Relaxed structures from a DFT study of the aqueous oxidation of the Si-P bond of Si(OH)3-PH2 (a cluster model of phosphorus-doped silicon) by peracetic acid; 3 further explicit waters, multistep oxidation

They can include metastable forms and fragments. Learned potentials proposed many of the starting structures.

The products' complex (2 C, 15 H, 9 O, 1 P and 1 Si atoms, singlet), relaxed in B3LYP-D4 in a continuum of water:
28
pbc="F F F"
O 0.17 -2.026 -1.643
Si -0.091 -2.002 -0.037
O -1.259 -0.865 0.211
O -0.532 -3.517 0.382
P 1.574 2.04 0.506
O 1.218 -1.635 0.881
O -0.176 0.368 -2.855
C -0.823 1.329 -2.439
C -0.899 2.643 -3.155
O -1.492 1.303 -1.301
O 1.424 0.961 1.558
O -1.103 0.44 2.518
O 0.888 -3.768 2.755
H 0.045 -1.165 -2.117
H 0.427 -3.53 3.575
H -0.198 -3.813 1.26
H 0.492 2.934 0.454
H 1.696 1.541 -0.801
H 1.362 -0.684 1.125
H -0.291 3.374 -2.595
H -0.507 2.549 -4.174
H -1.934 3.013 -3.168
H -1.069 -0.11 3.316
H 2.705 2.852 0.69
H -0.169 0.697 2.337
H -1.302 -0.44 1.117
H 1.232 -2.922 2.405
H -1.388 0.434 -0.804

An intermediate (2 C, 15 H, 9 O, 1 P and 1 Si atoms, singlet), relaxed in B3LYP-D4 in a continuum of water:
28
pbc="F F F"
O -1.809 0.755 -1.358
Si -0.3 0.769 -0.765
O 0.211 2.293 -0.582
O -0.243 -0.137 0.595
P 1.032 -0.281 -2.291
O 2.486 -0.478 -1.884
O -3.343 -1.227 -0.422
C -3.197 -1.925 0.583
C -4.212 -2.927 1.044
O -2.127 -1.86 1.354
O 4.181 1.402 -0.985
O 2.497 2.525 0.754
O 1.714 0.358 2.253
H -2.403 0.023 -1.038
H 1.067 2.469 -0.095
H 0.491 0.01 1.277
H 0.391 -1.505 -2.591
H 0.891 0.414 -3.514
H 3.559 0.724 -1.362
H -5.084 -2.925 0.38
H -4.518 -2.689 2.074
H -3.752 -3.927 1.06
H -1.448 -1.195 1.032
H 4.43 1.964 -1.733
H 3.198 2.198 0.122
H 2.802 3.379 1.096
H 1.409 0.607 3.139
H 2.078 1.188 1.857

An intermediate (2 C, 15 H, 9 O, 1 P and 1 Si atoms, singlet), relaxed in B3LYP-D4 in a continuum of water:
28
pbc="F F F"
O 0.915 1.342 -1.217
Si -0.543 1.369 -0.536
O -1.51 2.37 -1.347
O -0.59 1.612 1.065
P -1.463 -0.718 -0.875
O -0.763 -1.922 -0.142
O 2.523 -0.191 0.044
C 2.668 -1.425 -0.297
C 2.454 -1.751 -1.763
O 2.97 -2.322 0.516
O 1.36 0.319 2.342
O -3.922 2.893 -0.406
O -0.277 -1.815 2.313
H 1.623 0.739 -0.786
H -2.424 2.595 -1.003
H 0.123 1.207 1.635
H -1.43 -1.055 -2.236
H -2.836 -0.7 -0.565
H -0.581 -1.846 0.892
H 3.152 -1.161 -2.377
H 1.435 -1.458 -2.061
H 2.6 -2.82 -1.963
H 1.96 0.112 1.564
H 1.917 0.661 3.058
H -4.609 2.833 -1.088
H -4.009 3.79 -0.046
H -1.078 -1.614 2.823
H 0.334 -1.044 2.458

An intermediate (2 C, 15 H, 9 O, 1 P and 1 Si atoms, singlet), relaxed in B3LYP-D4 in a continuum of water:
28
pbc="F F F"
O -0.621 -0.32 3.268
Si 0.142 0.72 2.22
O 1.779 0.987 2.131
O -0.193 2.118 3.16
P -1.135 1.647 0.548
O -1.27 0.97 -0.827
O 0.614 0.609 -2.505
C 1.632 -0.153 -2.182
C 2.664 -0.287 -3.263
O 1.739 -0.711 -1.086
O -2.795 -1.237 -1.17
O 0.375 -0.831 1.142
O -1.553 -2.538 0.844
H -0.968 0.119 4.06
H 2.314 0.334 1.658
H 0.361 2.892 2.984
H -2.412 1.86 1.11
H -0.677 2.975 0.405
H -0.086 0.71 -1.761
H 3.479 -0.945 -2.941
H 2.191 -0.687 -4.173
H 3.06 0.71 -3.511
H -2.252 -0.412 -1.089
H -2.576 -1.602 -2.041
H 0.814 -0.742 0.244
H -0.392 -1.493 1.061
H -2.084 -2.136 0.104
H -2.149 -2.558 1.609

The reactants' complex (2 C, 15 H, 9 O, 1 P and 1 Si atoms, singlet), relaxed in B3LYP-D4 in a continuum of water:
28
pbc="F F F"
O -2.007 2.109 -2.724
Si -0.888 1.033 -2.18
O -1.59 0.47 -0.806
O 0.491 1.865 -1.886
P -0.432 -0.672 -3.581
O 1.093 -1.848 -0.583
O 1.11 -2.272 0.783
C -0.063 -2.068 1.419
C 0.021 -2.528 2.841
O -1.035 -1.562 0.895
O 2.161 0.524 -0.248
O 1.206 1.163 2.154
O -1.329 1.978 1.537
H -1.816 2.606 -3.533
H -1.265 -0.343 -0.354
H 1.189 1.42 -1.338
H -0.21 0.181 -4.697
H -1.792 -0.936 -3.899
H 1.558 -0.954 -0.513
H -0.901 -3.07 3.094
H 0.903 -3.156 3.02
H 0.079 -1.63 3.478
H 3.127 0.607 -0.273
H 1.872 0.767 0.68
H 0.28 1.467 1.97
H 1.108 0.386 2.725
H -1.375 2.927 1.344
H -1.496 1.534 0.676

A reactant or product on its own (5 H, 4 O, 1 P and 1 Si atoms, singlet), relaxed in B3LYP-D4 in a continuum of water:
11
pbc="F F F"
O -2.072 -0.622 -0.104
Si -0.505 -0.215 -0.315
O -0.273 1.025 -1.349
O 0.396 -1.395 -0.993
O -0.026 0.145 1.209
P 1.383 0.701 1.901
H -2.594 -0.891 -0.875
H -0.703 1.875 -1.172
H 0.402 -2.275 -0.586
H 1.665 1.798 1.036
H 2.328 -0.145 1.249
